Computed values

Task: estimate the PBE result for rutile germania (uniaxial [100] strain of +1.6%, laterally clamped).
Answer: lowest q = 0 optical phonon frequency ν$_{opt}$ (minus sign if imaginary) 157.1 1/cm

Task: estimate the PET-MAD-S 1.6 (machine-learned potential) result for ordered AlP$_{0.25}$As$_{0.75}$ [Pmm2] ((001) plane strained biaxially by +3%, remaining dimensions unchanged).
Answer: E(ε) − E(0) 18.90 meV/atom and average in-plane stress (tensile positive) 4.279 GPa

Task: estimate the r2SCAN+D3(BJ) result for cadmium tin oxide (Cd$_{3}$Sn$_{5}$O$_{8}$) [P4mm].
Answer: calculated bandgap 0.00 eV

Q: What does r2SCAN give for K4ZnPAs [R3m]?
A: The cell volume per atom is 35.3 Å³/atom.

Task: estimate the PBEsol result for LaCu2Sn2 [P4/nmm] (+4.5% uniaxial strain along [001]) (remark: doubtful: the k-mesh, or the interpolation on it, may be too coarse).
Answer: N(E) within ~0.2 eV of E$_{F}$ 0.385 states/eV per atom

Q: What does PBEsol give for niobium tin sulfide (NbSnS$_{4}$) [P2/m]?
A: The N(E) within ~0.2 eV of E$_{F}$ is 0.439 states/eV per atom.

Task: estimate the PBEsol result for Sr2ScNbO6 [C2/c] (remark: doubtful).
Answer: electron effective mass 0.74 m0

Q: What does PBE give for tin cadmium oxide (SnCdO$_{2}$) [Pm]?
A: The average of the 4 shortest interatomic distances from the Cd site is 2.319 Å.

Q: What does PBEsol give for ordered Si$_{0.5}$Ge$_{0.5}$ [I$\bar{4}$m2]?
A: The electron effective mass is 0.26 m0.

Q: What does PET-OMat-S (machine-learned potential) give for Ag$_{3}$Pd$_{3}$Sn$_{2}$ intermetallic [Pmm2]?
A: The bulk modulus is 111 GPa.

Task: estimate the PBE result for vanadium cobalt carbide (V$_{2}$Co$_{21}$C$_{6}$) [Fm$\bar{3}$m].
Answer: ΔE$_{f}$ 0.01 eV/atom

Task: estimate the PBEsol result for WVSe$_{2}$Te$_{2}$ [P3m1] (lattice fixed to that of WMoSe$_{2}$Te$_{2}$).
Answer: calculated bandgap 0.00 eV

Q: What does HSE06@PBE give for mullite-type Bi$_{2}$Al$_{4}$O$_{9}$?
A: The calculated lowest direct band-gap energy E$_{dir}$ is 3.987 eV.

Q: What does vdW-DF2 give for lead tin niobium oxide (Pb$_{3}$SnNb$_{2}$O$_{9}$) [P4/mmm] (remark: doubtful: it includes the strain energy of another functional's geometry)?
A: The ΔE$_{f}$ is -1.91 eV/atom.

Q: What does PET-OMAD-S (machine-learned potential) give for nickel platinum silicide (Ni$_{3}$PtSi$_{4}$) [Pm] (-2.4% axial strain in the [001] direction)?
A: The cell volume per atom is 12.5 Å³/atom.

Task: estimate the r2SCAN result for lanthanum zirconium indium carbide (La$_{3}$Zr$_{3}$In$_{2}$C$_{2}$) [P$\bar{4}$m2].
Answer: density 6.701 g/cm³, average nearest-neighbor distance 2.587 Å, lattice parameter a 4.877 Å, unit-cell parameter c 9.835 Å and average of the 2 shortest interatomic distances from the La site 2.541 Å